According to r2SCAN+rVV10+SOC, C4H6N2S2Sn (Pmmn) (under an applied pressure of 3 GPa) (remark: doubtful) has a hole mass (harmonic mean over directions) of 2.357 m_e.